beta-Ga$_2$O$_3$ (space group C2/m), $\mathrm{Fe_{Ga}}$-$\mathrm{Be_{Ga}}$, lowest-energy structure taken separately for each charge by DD-r²SCAN (remark: the supercell may bias an open shell's anisotropy; not checked against measurements) => slope of the formation energy with tensile biaxial strain in the (001) plane (charge 0) 173 meV/%, slope of the formation energy with tensile strain under uniaxial stress along [100] (charge 0) 27 meV/%
α-quartz SiO2 (space group P3221), B on Si's site next to N on O's site, in its lowest form at each charge by r²SCAN (remark: the supercell may bias an open shell's anisotropy; not checked against measurements) => slope of the formation energy with tensile biaxial strain in the (001) plane (charge +1, Fermi level at the valence band top) 179 meV/%, slope of the formation energy with tensile strain under uniaxial stress along [100] (charge +1, Fermi level at the valence band top, minimum over orientations) 25 meV/%, slope of the formation energy with tensile strain under uniaxial stress along [100] (charge +1, Fermi level at the valence band top, maximum over orientations) 173 meV/%